Compound; Space group; Method; Alloy formation enthalpy from the Cm parent compounds Hg3S2Se and Zn3S2Se [meV per atom]
Hg2ZnS2Se; P1, #1; DFT (PBE); 10.47